Simulation summary

[PBE] Al5W6Ta4 (Cmmm, orthorhombic): formation energy = -0.13 eV per atom
[r2SCAN+rVV10] VAg2RbS4 (Ama2, orthorhombic): volume = 25.4 Å³ per atom
[PBE+D3] Gd2CBr2 (P-3m1, trigonal) (remark: the magnetic order is undecided): magnetic moment = 2.80 μB per atom
[r2SCAN+rVV10] CuLiO (P4/mmm, tetragonal): calculated band gap = 0.00 eV